crystal; symmetry; case; theory; result
trigonal Cl₆Li₂Te; #162; +1.5% axial strain in the [1-100] direction; N12; calculated smallest direct gap 2.894 eV
Zn2LaBiO6; R-3; +1.8% shear strain between [11-20] and [1-100]; evGW@r²SCAN; calculated smallest direct gap 4.493 eV
GaAl5P5As; P3m1; -3.6% biaxial strain in the (0001) plane; hybrid DFT (HSE06); "calculated smallest direct gap 2.770 eV; elastic strain energy 35.37 meV/atom; mean in-plane normal stress in the tension-positive convention -8.076 GPa"
hexagonal HgPb₅S₄Se₂; #187; -; DFT (r2SCAN); calculated smallest direct gap 1.421 eV
Zr4Pt4SnGeSi2; Pm; +1.2% uniaxial strain along [001]; hybrid DFT (HSE06); "calculated smallest direct gap 1.498 eV; hole eff. mass (directional harmonic avg.) 0.408 m_e; elastic strain energy 1.736 meV/atom; tension-positive uniaxial stress 2.356 GPa"
rhombohedral PbCd₄Te₅ (lead cadmium telluride); #160; -; DFT (PBEsol); calculated smallest direct gap 0.887 eV
monoclinic CaO₁₁Sb₂Ta₂; #8; -; DFT (PBEsol); calculated smallest direct gap 1.899 eV
tetragonal cesium lead tribromide; #140; -; DFT (PBEsol); calculated smallest direct gap 1.642 eV